Computed values

Task: estimate the r2SCAN+rVV10 result for a single Ti adatom on the Cu(111) surface (remark: this method missed its lab check on barriers).
Answer: E_d (hopping, easiest direction) 0.009 eV

Task: estimate the RPBE result for a single adatom of Co on Ru(0001) with one quarter of its top-layer sites taken by Ta (remark: not checked against measurements; the added element's arrangement is assumed).
Answer: E_d (hopping, easiest direction) 0.492 eV